DFT results

[r²SCAN] Au2Pd2Mn in No. 12: states at Fermi level with spin-orbit coupling = 0.34 per eV per atom
[r²SCAN] ZrPd2Pt8 in C2/m: states at Fermi level with spin-orbit coupling = 1.10 per eV per atom